Lu-doped, O-deficient tetragonal HfO$_{2}$ (P42/nmc) with Lu on 6.25% of cation sites and compensating vacancies on 1.56% of O sites, epitaxially strained to the (111) plane of the polar phase at -2% biaxial strain, in its own lowest-energy orientation, single Hf$_{30}$Lu$_{2}$O$_{63}$ SQS; r2SCAN+rVV10 (remark: the tetragonal cell is distorted, and is tetragonal only on average); average Bader charge of Lu: 2.24 e; average Bader charge of Hf: 2.73 e; average Bader charge of O: -1.37 e